r2SCANh gives ordered Ba₂Sn₀.₈₇₅Ge₀.₁₂₅O₄ (C2/m) a calculated band gap with spin-orbit coupling of 4.27 eV, a density of 6.65 g/cm³ and an energy above competing phases of 21 meV/atom.

HSEsol predicts that Mg11Cd4SnTe16 (I-42m) has a calculated band gap with spin-orbit coupling of 1.49 eV, a density of 4.39 g/cm³ and an energy above competing phases of 35 meV/atom.

r2SCANh predicts that Sn24Ge7O36(CO4) (P1) has a calculated band gap with spin-orbit coupling of 2.40 eV, a density of 5.55 g/cm³ and an energy above competing phases of 141 meV/atom.

DFT-HSE06 gives LaNb₃O₉ (C2/m) a calculated band gap with spin-orbit coupling of 3.32 eV, a density of 5.14 g/cm³ and an energy above competing phases of 18 meV/atom. Measurements on LaNb3O9 (perovskite) find a band gap of 3.22 eV.